First-principles data

2H-SnS2 (space group P-3m1), sheet, 1 layer / r2SCAN+D3(BJ) / ionisation energy: 7.1 eV; vs lab value: SnS2 (P-3m1): ionisation energy 6.54 eV
RhBr3 (rhodium tribromide) (space group C2/m, No. 12), freestanding sheet, 4 layers thick / LDA / ionisation energy: 6.0 eV
ordered In0.5Ga0.5Te (space group P-3m1, No. 164), freestanding sheet, 1 layer thick / HSE06+D3 (remark: doubtful) / ionisation energy: 5.8 eV
LiZnPO4 (lithium zinc orthophosphate) (space group I-4, No. 82), (100)-oriented surface, thickness t = 11.8 Å / SCAN / ionisation energy: 8.0 eV
Cl6 Cs2 Th1(111) surface (space group Fm-3m, No. 225), thickness t = 18.5 Å / TASK / ionisation energy: 7.6 eV
Ac1 B1 Li2 S4(100) surface (space group I-42m, No. 121), thickness t = 12.6 Å / MS0 / ionisation energy: 6.2 eV
RbKS (space group Pnma), (001) surface, 9.4 Å film / N12-SX / ionisation energy: 3.2 eV
In2 S1 Sn1(110) surface (space group I-42d, No. 122), thickness t = 4.4 Å / HSE03+SOC / ionisation energy: 5.0 eV
Cd1 Mg2 O3(010) surface (space group Cc, No. 9), thickness t = 5.0 Å / PBEsol / ionisation energy: 5.4 eV
Cd1 Se3 Zn2(010) surface (space group Cc, No. 9), thickness t = 18.4 Å / PBEsol / ionisation energy: 5.6 eV
ordered Ga0.5Al0.5N, (010) slab, ~8 Å thick, outermost Ga replaced by B / LDA / ionisation energy: 5.4 eV
ScGeTaO6 (space group P42nm), (100) surface, 4.6 Å film / GAM / ionisation energy: 7.7 eV
In2 Sb4 Te9 (space group Cm, No. 8), freestanding sheet, 1 layer thick / r2SCAN+D4 (remark: doubtful) / ionisation energy: 5.2 eV
ordered Hf0.6Ti0.4Se2 (space group C2/m, No. 12), freestanding sheet, 1 layer thick / r2SCAN+D3(BJ)-ATM / ionisation energy: 5.6 eV
RbPO3 (rubidium polyphosphate) (space group P2_1/c, No. 14), (100)-oriented surface, thickness t = 11.9 Å / r2SCAN / ionisation energy: 6.5 eV
SrTa2O6 (strontium metatantalate) (space group P-31m, No. 162), (11-20)-oriented surface, thickness t = 10.6 Å / r2SCAN / ionisation energy: 8.0 eV
Cu1 Gd1 O2(11-20) surface (space group R-3m, No. 166), thickness t = 5.4 Å / HISS / ionisation energy: 4.6 eV
MgCdTe2 (space group Cm), (010) surface, 9.2 Å film / PBEsol / ionisation energy: 5.6 eV
BaZnO2 (barium zinc oxide) (space group Pna2_1, No. 33), (010)-oriented surface, thickness t = 3.7 Å / HSE06 / ionisation energy: 4.4 eV
Na3CrO4, (100) film, about 10 Å thick (on the ordered crystal's own axes) / HSE06 / ionisation energy: 4.4 eV
I2 K1 Tl1(11-20) surface (space group R-3m, No. 166), thickness t = 7.4 Å / PBEsol / ionisation energy: 4.9 eV
Al2 C3 Th2(010) surface (space group Pnnm, No. 58), thickness t = 5.8 Å / r2SCAN+SOC / ionisation energy: 3.3 eV
Bi1 La1 O2 Te1(100) surface (space group I4mm, No. 107), thickness t = 4.0 Å / HSE06 / ionisation energy: 4.8 eV
Al1 Ga4 N3 P2(100) surface (space group C2, No. 5), thickness t = 7.7 Å / PBEsol (remark: doubtful: the cells may differ in a second way, such as a distortion that only some of them made, so their differences needn't come from the stated change) / ionisation energy: 5.4 eV